At the r²SCAN level, intermetallic SrMg₂Au₂Ga₂ (R3̄m) shows an Au 5d orbital occupancy per atom of 9.7, a band center ε_5d − E_F of occupied Au states of -5.25 eV, a Ga 4s orbital occupancy per atom of 1.6, a band center ε_4s − E_F of occupied Ga states of -6.35 eV, a Ga 4p orbital occupancy per atom of 3.0 and a band center ε_4p − E_F of occupied Ga states of -2.44 eV. At the r²SCAN level, sodium gadolinium tantalum oxide (NaGd₂TaO₆) (P2₁/c) shows a size of the Gd NMR quadrupolar coupling C_Q of 598 MHz, a highest zero-field quadrupole resonance frequency of the Gd nuclei of 343 MHz, an EFG tensor eigenvalue V_zz for Ta of -10.4 ×10²¹ V/m², an EFG asymmetry parameter η at the Ta site of 0.78, a size of the Ta NMR quadrupolar coupling C_Q of 796 MHz and a highest zero-field quadrupole resonance frequency of the Ta nuclei of 159 MHz. According to r²SCAN, Pb2UTeO8 (P21/c) has an elastic stiffness constant C46 of 2.5 GPa. According to r²SCAN, Au1 N1 Sc4 Si1 (Cmcm) has a bare intraband plasma frequency ħω_p of 1.30 eV, a lowest plasmon energy of 13.76 eV, a total solar absorptance of an opaque surface of 51 %, a T_vis of a 10 nm film of 25 %, a hyperbolic window width of 0.00 eV and an average interband contribution to Im(ε) in the 800–2500 nm range of 25. At the r²SCAN level, intermetallic Sc₂PdCu (Fm3̄m) shows a ħω_p of 5.90 eV, a r.m.s. Fermi speed of 5.89 ×10⁵ m/s and a bulk resistivity × electron mean free path of 8.51 ×10⁻¹⁶ Ω m². According to r2SCAN+rVV10, indium selenide (In₄Se) (I4/m) has a nearest-neighbour bond length d(In–Se) of 3.07 Å. According to r²SCAN, intermetallic FeNi₂ (Cmcm) has a worst-axis ρ_0λ of 10.8 ×10⁻¹⁶ Ω m² and a spin polarisation of the current of 73 %. According to r²SCAN, iron nickel silicide (FeNi₉Si₂) (P4/mmm) has an interband ε_2 at 0.5 eV of 47, an interband ε_2 at 0.75 eV of 67, an interband ε_2 at 1 eV of 72, an interband ε_2 at 1.25 eV of 66, an interband ε_2 at 1.5 eV of 47 and an interband ε_2 at 2 eV of 29. At the r2SCAN+U level, strontium chromium fluoride (SrCrF₅) (C2/c) shows a magnetic moment per atom of 0.00 Bohr magnetons per atom. At the r²SCAN level, ScHfZn (I4mm) shows a formation enthalpy of -0.20 eV/atom. At the r²SCAN level, scandium nickel silicide (Sc₁₂Ni₆Si) (Im3̄) shows a number of interstitial electrons per formula unit of 0.95. At the r²SCAN level, Mg1 O8 S2 Sn1 (C2/m) shows a shear modulus G of 33.1 GPa, an elastic modulus (E) of 83.9 GPa, a negative ratio of transverse to axial strain of 0.27, a theoretical density of 3.55 g/cc, an incompressibility K of 54.2 GPa and a universal anisotropy of 0.82.